Simulation summary

Rh4Co [C2/m]
functional: SevenNet-l3i5 (machine-learned potential)
volume: 14 Å^3/atom